First-principles data

Cs₃RbCa₂H₈ (No. 38) was studied in HSE06, where its mean distance from Rb to its 9 nearest neighbours equals 3.186 Å.